At the r2SCAN on r2SCAN+rVV10 geometries level, a C atom (in CH3; bonded to 3 H, and to Si of the surface) of reacted HfCp2Me2 (split into C11H13Hf (on O) and CH3 (on Si)) on dried amorphous SiO2, with strained, exposed Si and 1.4 free OH per nm² (coverage 0.69 per nm²) (remark: one small patch, and a learned potential made the glass; the surface is metastable, as it has a lower form; other products may be lower) shows a Bader charge of C (ground state) of -0.81 e, a Bader charge of C (with the core hole, counting its charge) of -1.44 e and an adsorbate's gain of Bader electrons with the core hole (which overstates the charge transfer) of 0.20.